Calculated properties

tetragonal Pb2Cs2Cl3I3 (space group #115) | PET-MAD-S 1.6 (machine-learned potential) | softest optical mode frequency at q = 0 (negative if unstable): -71.14 cm^-1